ordered PbS₀.₂₅Se₀.₂₅Te₀.₅ (Cm, no. 8), (010) face, 8.8 Å slab by PET-OMAD-S (machine-learned potential) -> surface energy 0.31 J/m²